Simulation summary

Zn₂InSbN₄ in Pmn2₁, No. 31 / HSE06 / calculated E_gap 1.43 eV
(31-2) Ni₈Ir₃ surface in C2/m, No. 12 / r2SCAN / WF 5.11 eV
La₄GeTe₃ in Cmmm, No. 65 / r2SCAN, from the optical spectrum / Drude plasma frequency 3.11 eV
Na₂BaGeO₄ in I-42m, No. 121 / Boltzmann equation in r2SCAN / relative coherence contribution to the lattice thermal conductivity at 300 K (BTE, r2SCAN) 13.80 % / lattice thermal conductivity anisotropy κ_max/κ_min at 300 K (r2SCAN) 1.38 / lattice thermal conductivity along the least conductive direction at 300 K (r2SCAN) 1.96 W/m·K / mean fractional phonon linewidth ⟨Γ/ω⟩ at T = 300 K from r²SCAN 3.8 % / orientation-averaged phonon thermal conductivity at 300 K from r²SCAN Boltzmann transport calculations 2.45 W/m·K